| Compound | Space group | System | Method | Remark | Result |
|---|---|---|---|---|---|
| titanium disilicide | Cmcm | interstitial Ar diffusion, Ar kicks out Si and occupies its site en route, parallel to [001], the direction of fastest transport | r2SCAN+rVV10 + harmonic transition-state theory on rescaled r2SCAN geometries and vibrations | not checked against measurements; the lowest interstitial has a host atom off its site, which may take a high barrier to reach; the small cell strains the interstitial, raising its energy; the small cell strains the saddle, raising its energy; the barrier within one plane is at rougher settings; one saddle of the network is mostly a move of host atoms, with an assumed prefactor; one hop wasn't confirmed by a DFT saddle, so a barrier may be higher; a lower path may have been missed; most of the impurity would be trapped at vacancies, so a measured diffusivity would be lower; reaching this path from the most stable site may cost more | log10 of the diffusion coefficient in m²/s at 100 °C -19.5; log10 of the diffusion coefficient in m²/s at 400 °C -13.9; log10 of the diffusion coefficient in m²/s at 800 °C -11.4; activation energy for diffusion from the Arrhenius slope at 400 °C 0.92 eV; log10 of the diffusion pre-exponential factor D0 (m²/s) at 400 °C -7.1 |
| tantalum diboride | P6/mmm | interstitial F diffusion, transport along [001], the axis of lowest mobility | r2SCAN + harmonic transition-state theory | not checked against measurements; the real crystal is probably full of vacancies, unlike this ideal one; most of the impurity would be trapped at vacancies, so a measured diffusivity would be lower | log10 of the diffusion coefficient in m²/s at 100 °C -20.6; log10 of the diffusion coefficient in m²/s at 400 °C -14.0; log10 of the diffusion coefficient in m²/s at 800 °C -10.9; activation energy for diffusion from the Arrhenius slope at 400 °C 1.10 eV; log10 of the diffusion pre-exponential factor D0 (m²/s) at 400 °C -5.7 |
| columbium carbide | Fm-3m | interstitial F diffusion, in its equilibrium configuration F kicks out a host C atom and occupies its site | r2SCAN + harmonic transition-state theory | not checked against measurements; one saddle of the network is mostly a move of host atoms, with an assumed prefactor; most of the impurity would be trapped at vacancies, so a measured diffusivity would be lower | log10 of the diffusion coefficient in m²/s at 100 °C -36.8; log10 of the diffusion coefficient in m²/s at 400 °C -24.1; log10 of the diffusion coefficient in m²/s at 800 °C -18.3; activation energy for diffusion from the Arrhenius slope at 400 °C 2.09 eV; log10 of the diffusion pre-exponential factor D0 (m²/s) at 400 °C -8.5 |
| wolfram | Pm-3n | interstitial I diffusion | RPBE + harmonic transition-state theory on rescaled r2SCAN geometries and vibrations | not checked against measurements; the small cell strains the interstitial, raising its energy; the small cell strains the saddle, raising its energy; most of the impurity would be trapped at vacancies, so a measured diffusivity would be lower | log10 of the diffusion coefficient in m²/s at 100 °C -16.9; log10 of the diffusion coefficient in m²/s at 400 °C -12.5; log10 of the diffusion coefficient in m²/s at 800 °C -10.5; activation energy for diffusion from the Arrhenius slope at 400 °C 0.73 eV; log10 of the diffusion pre-exponential factor D0 (m²/s) at 400 °C -7.0 |
| OsAl | Pm-3m | interstitial He diffusion | r2SCAN + harmonic transition-state theory | not checked against measurements; most of the impurity would be trapped at vacancies, so a measured diffusivity would be lower | log10 of the diffusion coefficient in m²/s at 100 °C -15.5; log10 of the diffusion coefficient in m²/s at 400 °C -11.4; log10 of the diffusion coefficient in m²/s at 800 °C -9.5; activation energy for diffusion from the Arrhenius slope at 400 °C 0.68 eV; log10 of the diffusion pre-exponential factor D0 (m²/s) at 400 °C -6.3 |
| one additional C atom incorporated in an amorphous Ti47N33O20 matrix | - | mean of per-cell values, not corrected for tunneling | r2SCAN + harmonic transition-state theory | not checked against measurements; a site's energy may be too low, if the glass itself settled; a most stable site has a host atom moved to another place, and a lower one may have been missed; an unconverged hop may be higher; the chain of hops may not join up in DFT; for H in metallic glasses such barriers are mostly above the measured ones; a learned potential made the glass; may be off by several orders of magnitude | log₁₀ D (D in m²/s) at 25 °C -85.9; log₁₀ D (D in m²/s) at 100 °C -70.0; log₁₀ D (D in m²/s) at 400 °C -41.8 |
| IrSi | Pnma | P migration by the interstitial mechanism, at rest P takes a site of Si and pushes that atom out, in the slowest direction, along [001] | r2SCAN+rVV10 + harmonic transition-state theory on rescaled r2SCAN geometries and vibrations | not checked against measurements; the lowest interstitial has a host atom off its site, which may take a high barrier to reach; in the undisturbed crystal it would dissolve less, bind to vacancies more strongly and perhaps move faster; one saddle of the network is mostly a move of host atoms, with an assumed prefactor; one hop wasn't confirmed by a DFT saddle, so a barrier may be higher; most of the impurity would be trapped at vacancies, so a measured diffusivity would be lower | log10 of the diffusion coefficient in m²/s at 100 °C -29.8; log10 of the diffusion coefficient in m²/s at 400 °C -19.5; log10 of the diffusion coefficient in m²/s at 800 °C -14.8; activation energy for diffusion from the Arrhenius slope at 400 °C 1.70 eV; log10 of the diffusion pre-exponential factor D0 (m²/s) at 400 °C -6.7 |
| one additional S atom incorporated in an amorphous Ti35Al15N50 matrix | - | mean of per-cell values, not corrected for tunneling | PBEsol + harmonic transition-state theory on rescaled r2SCAN geometries and vibrations | not checked against measurements; a site's energy may be too low, if the glass itself settled; the glass itself settled at a saddle, which makes this unsure; a most stable site has a host atom moved to another place, and a lower one may have been missed; an unconverged hop may be higher; the glass itself settled at a site, which makes this unsure; one hop may have a higher saddle; mostly host atoms move at a saddle, so the prefactor is poor; for H in metallic glasses such barriers are mostly above the measured ones; a learned potential made the glass; may be off by several orders of magnitude | log₁₀ D (D in m²/s) at 25 °C -81.3; log₁₀ D (D in m²/s) at 100 °C -66.3; log₁₀ D (D in m²/s) at 400 °C -39.8 |